## orthorhombic barium metasilicate, oxygen self-interstitial (Oᵢ)
r2SCAN with HSE06 band edges results
transition level above valence band (+1/0): 1.05 eV
transition level below conduction band (+1/0): 5.33 eV
transition level above valence band (0/-1): 2.97 eV
transition level below conduction band (0/-1): 3.41 eV

## wurtzite boron phosphide (P6₃mc, hexagonal), copper at an interstitial site (Cuᵢ)
r2SCAN with HSE06 band edges results
transition level above valence band (+1/0): 1.65 eV
transition level below conduction band (+1/0): 0.06 eV

## perovskite calcium tin oxide, lanthanum atom occupying a calcium lattice site (La_Ca)
r2SCAN with HSE06 band edges results
remark: further charges may be stable
transition level above valence band (+1/0): 4.16 eV
transition level below conduction band (+1/0): 0.02 eV

## Li₄O₅W (P1̄, triclinic), tantalum atom occupying a tungsten lattice site (Ta_W)
r2SCAN with HSE06 band edges results
transition level above valence band (0/-1): 1.48 eV
transition level below conduction band (0/-1): 3.58 eV